Simulation summary

- InAl2B2As5 [P1], P1 order with 50% unlike pairs: DFT-HSE06 energy relative to the Cm order with 37% unlike pairs 11.23 meV/atom